With r2SCAN+U+rVV10, we obtain for CoO2 in C2/m, no. 12 a formation energy of -0.81 eV per atom. Calculations on substitutional scandium on the magnesium site in AlMg2AgSe4 in I-42m, no. 121 with r2SCAN+rVV10 with HSE06 band edges (remark: further charges may be stable) yield a zero phonon line (hole capture at charge 0) of 2.19 eV, a relaxation energy (hole capture at charge 0) of 0.28 eV, a mean phonon energy (hole capture at charge 0) of 33 meV, a lower bound on the Huang Rhys factor (hole capture at charge 0) of 8.4, a classical barrier to nonradiative capture (hole capture at charge 0) of 3.22 eV and an emission peak if radiative (hole capture at charge 0) of 1.90 eV.